DFT results

adlayer of tmeda on Co/Si-terminated CoSi2(110), 1.62 nm² cell, tmeda: tetramethylethylenediamine by optB88-vdW//rev-vdW-DF2 (remark: not checked against measurements) -> average binding energy per adsorbate at 0.6 per nm², with negative meaning bound -1.60 eV, average binding energy per adsorbate at 1.2 per nm², with negative meaning bound -1.49 eV, average binding energy per adsorbate at 1.9 per nm², with negative meaning bound -1.33 eV, average binding energy per adsorbate at 2.5 per nm², with negative meaning bound -1.23 eV